{"compound": "amorphous SiO2 with 4.1×10¹⁴ OH/cm²", "system": "Mo(C6H6)2 adsorbed on a full inhibitor layer of bis(dimethylamino)dimethylsilane (bound by SiMe2(NMe2)2 + H* → SiC4H12N* + C2H7N; 2.1 per nm²), 1.45 nm² of surface per supercell", "method": "transition-state theory on r2SCAN+rVV10", "remark": "not checked against measurements; a structure isn't fully relaxed; one patch of a glass that a learned potential made; the slab has a lower form; with estimated vibrations", "Arrhenius activation energy of molecular desorption at 250 °C [eV]": 0.60, "log10 of the prefactor of molecular desorption in s⁻¹ at 250 °C": 16.4, "log10 of the rate coefficient for molecular desorption in s⁻¹ at 150 °C": 9.2, "log10 of the rate coefficient for molecular desorption in s⁻¹ at 250 °C": 10.6, "log10 of the rate coefficient for molecular desorption in s⁻¹ at 350 °C": 11.5}
{"compound": "h-BN on monolayer MoS2", "system": "N atom (bonded to 3 B at 1.44 Å; 5.1 Å into the h-BN from the interface) in a stack", "method": "r2SCAN ΔSCF on HSE06+D3(BJ) geometries", "remark": "atoms' shifts narrowly missed their lab check; one small model of the interface", "core-level N 1s binding-energy shift (relative to the mean line inside the h-BN) [eV]": 0.00}
{"compound": "a free-standing (001) film of 6 cation layers cut from polar orthorhombic (Pca21) ZrO2", "system": "polar axis c, 1×2 cell, with 2 × (OH⁻ added on the positive face and H⁺ added on the negative face) per 53 Å² cell", "method": "r2SCAN+rVV10", "remark": "not checked against measurements; sensitive to the arrangement of H; the k-mesh can miss a band edge", "ionization energy (IE) of the surface toward which the polarization points [eV]": 6.80, "ionization energy (IE) at the face with negative polarization charge [eV]": 5.89, "electron affinity (positive polarization face) [eV]": 2.66, "electron affinity χ of the negatively poled surface [eV]": 1.74, "computed band gap E_g (counting any surface states) [eV]": 4.14}
{"compound": "pristine NiAl (110) facet", "system": "surface Al atom (bonded to 6 Ni and 3 Al, and to N of the adsorbate; 0.2 Å above the adsorbate-free surface's top heavy atom) beside intact adsorbed SiH3(NMe2), at a coverage of 1.08/nm²", "method": "RPBE ΔSCF on r2SCAN+rVV10 geometries", "remark": "its lab check passed, but had no case like this", "Al 2p3/2 binding energy shift relative to the substrate peak [eV]": 0.41}
{"compound": "cubic Al", "space_group": "Fm-3m, No. 225", "system": "Mo on a lattice site", "method": "DFT-r2SCAN", "relaxation volume in a 216-site supercell [Å^3]": -2.8, "d_min(defect–Al) [angstrom]": 2.77}
{"compound": "Gd-doped layered hexagonal Al0.83Sc0.17N (2.08% of cation sites, layers held flat)", "system": "zero pressure, one Al39Sc8GdN48 SQS", "method": "HSE06 on r2SCAN+rVV10 geometries", "remark": "not checked against measurements", "energy referenced to the wurtzite polymorph [meV per formula unit]": 150.0}
{"compound": "hexagonal SiC", "space_group": "P63mc, No. 186", "system": "Sc_Si at the (4,4) quadruple Shockley stacking fault (4SSF) on (0001), 4H, Zhdanov sequence running toward the Si face, q = -1, with respect to the same defect at the bulk cubic site on the polar fault's low-energy side", "method": "PBEsol on rescaled r2SCAN geometries (VASP)", "remark": "not checked against measurements; uncertain by about 0.01 eV from the potential step across the fault", "relative energy of the site in a hexagonally stacked layer 0.9 Å from the fault centre towards the anion-terminated face [eV]": 0.357, "site energy at 1.6 Å from the fault center toward the cation face (cubic stacking) [eV]": 0.149}
{"compound": "hydrogen interstitial defect in amorphous In-Ga-Zn oxide of metal composition In:Ga:Zn = 1:2:1", "system": "32 sampled electron trap sites, E_F at the CBM", "method": "DFT-r2SCAN", "remark": "a learned potential made the glass", "proportion of sites with a stable charge of +1 [%]": 100}